DFT results

hydroxylated anatase TiO₂(001) slab with 4.7 terminally bound OH per nm² of surface, surface Ti atom (bonded to 5 O, and to N of the adsorbate; 1.5 Å below the adsorbate-free surface's top heavy atom; one of 2 alike) beside the adsorbed product of the step O-H* + Zr(NMe2)4 → O-Zr(NMe2)3* + HNMe2, θ = 0.78 nm⁻²
functional: r2SCAN ΔSCF on r2SCAN+rVV10 geometries
remark: its lab check passed, but had no case like this; the real surface's full reconstruction is left out; its calibration, in a metal, may not carry over; the product may have lower forms; less sure, as electrons probably drifted into a level that the hole pulls down; less sure for a transition metal in a compound
Ti 2p3/2 BE (vs. E_vac of the adsorbate-free surface, one-point calibration to experiment): 463.12 eV

bare (100) face of TiN, surface Ti atom (bonded to 5 N, and to C of the adsorbate; 0.1 Å below the adsorbate-free surface's top heavy atom; one of 2 alike) beside intact adsorbed CF, θ = 0.86 nm⁻²
functional: r2SCAN ΔSCF on r2SCAN+rVV10 geometries
remark: its lab check passed, but had no case like this; its calibration, in a metal, may not carry over; at best metastable, as a reacted form is lower
Ti 2p3/2 binding energy (referenced to the Fermi level, calibrated to one measured line): 454.85 eV

clean C54-TiSi₂(001) slab, surface Ti atom (bonded to 8 Si, and to C of the adsorbate; 0.1 Å above the adsorbate-free surface's top heavy atom) beside intact adsorbed BMe3, θ = 0.64 nm⁻²
functional: PBEsol ΔSCF on r2SCAN+rVV10 geometries
remark: its lab check passed, but had no case like this; the thin slab distorts; the surface is metastable, as it has a lower form; its calibration, in a metal, may not carry over; a bond of the surface opens
Ti 2p3/2 binding energy (referenced to the Fermi level, calibrated to one measured line): 454.08 eV